DFT-PBEsol predicts that the band of the scissor of BH2 bonded to Ge and Si (one mode per cell) at the reacting site after the step BH3(g) + H* → BH2* + H2(g) (at a surface Ge atom next to Si) on H-covered Si(001)-2×1 (2.4 nm² cell) (remark: not checked against measurements; the product may have lower forms) has an infrared intensity (per cell, field normal to the surface) of 5.3 km/mol. rev-vdW-DF2 gives the band of the scissor of SiH2 bonded to I and O (one mode per cell) at the reacting site after the step O-H* + SiH2I2 → O-SiH2I* + HI on amorphous SiO2 surface with 4.1 OH groups per nm² (cell covering 1.5 square nanometres) (remark: not checked against measurements; one small patch, and a learned potential made the glass; the product may have lower forms) an infrared intensity (per cell, field normal to the surface) of 27 km/mol.